First-principles data

HSE06-D3(BJ)//r2SCAN+rVV10 gives the etch step (*Ge)2(*GeH)GeH + HCl(g) → (*Ge)2GeHCl + *GeH2 (HCl breaking the Ge-Ge dimer bond) on hydrogen-passivated Ge(100)-2×1 surface with one hydrogen atom on each dimer atom (1.28 nm² cell) (remark: not checked against measurements) an initial-state adsorption energy E_ad (negative for binding) of -0.19 eV and a product energy minus the sum of the isolated reactant energies of -0.58 eV.

rev-vdW-DF2//r2SCAN+rVV10 predicts that the reaction SiH2Cl2(g) → SiH2Cl* + Cl* (dissociative adsorption; SiH2Cl goes to the C atom and Cl to the Si atom) at the two atoms of one dimer (bare Si and bare C) on otherwise H-covered Si(001)-2×1 (2.36 nm² cell) (remark: not checked against measurements) has a pre-reaction adsorption energy, negative when bound of -0.40 eV and a reaction energy with the separated reactants as the zero of energy, to the product of -2.17 eV.

rev-vdW-DF2//r2SCAN+rVV10 gives the ligand transfer F* + NbCl5 → Cl* + NbFCl4, which hands Cl to a top Al atom (originally bonded to 3 O and 3 F) on (0001) surface of fluorinated α-Al2O3, 15.3 F atoms/nm² (1.37 nm² cell) (remark: not checked against measurements) a binding energy of the reactant on the surface before reaction (negative if bound) of -0.30 eV and a reaction energy from the separated reactants to the separated products, in the surface's lowest form found of 0.88 eV.

HSE06-D3(BJ)//r2SCAN+rVV10 with a CCSD(T) cluster correction gives the reaction Ge2H6(g) → Ge2H5* + H* (dissociative adsorption) at two bonded surface atoms (bare Si and bare Si) on otherwise H-passivated Si(110) surface (1.25 nm² cell) (remark: not checked against measurements) a pre-reaction adsorption energy, negative when bound of -0.53 eV.

RPBE//r2SCAN+rVV10 gives the reaction NH3(g) + CH3* → NH2* + CH4(g) (exchange with a surface group; the molecule's H atom bonds to the surface group's C atom, and the rest of the molecule stays on the surface) at a surface Ga atom on H-terminated GaN(0001) apart from the reaction site (H on three top atoms in four, a neighbouring Ga bears H, 1.05 nm² cell) (remark: not checked against measurements) a pre-reaction adsorption energy, negative when bound of -1.13 eV, an energy change on going from the separated reactants to the separated products of -0.61 eV and a reaction energy excluding product desorption (separated reactants to adsorbed products) of -0.03 eV.

HSE06-D3(BJ)//r2SCAN+rVV10 predicts that the reaction Al(CH3)3(g) → Al(CH3)2* + CH3* (dissociative adsorption) at the two atoms of one dimer (bare As and bare As) on clean GaAs(001)-β2(2×4) (the dimer is a top one, 2.55 nm² cell) (remark: not checked against measurements) has a pre-reaction adsorption energy, negative when bound of -1.35 eV and a reaction energy with the separated reactants as the zero of energy, to the product of -1.55 eV.

HSE06-D3(BJ)//r2SCAN+rVV10 gives the reaction H(g) + H* → H2(g) (abstraction by a radical) at a surface C atom on H-covered diamond(001)-2×1 (1.01 nm² cell) (remark: not checked against measurements) a pre-reaction adsorption energy, negative when bound of 0.01 eV, an energy change on going from the separated reactants to the separated products of 0.11 eV, a reaction energy excluding product desorption (separated reactants to adsorbed products) of 0.03 eV and an E_des (product) of 0.08 eV.

RPBE//r2SCAN+rVV10 predicts that the etch step (*Ge)2(*SiH)Ge(OH) + H2O(g) → (*Ge)2Ge(OH)2 + *SiH2 (H2O breaking the Ge-Si dimer bond) on (100)-(2×1) Si0.5Ge0.5 with one H on each dimer atom (1.22 nm² cell) (remark: not checked against measurements; one random arrangement of the alloy) has a binding energy of the reactant on the surface before reaction (negative if bound) of -0.06 eV and a reaction energy with the separated reactants as the zero of energy of 0.22 eV.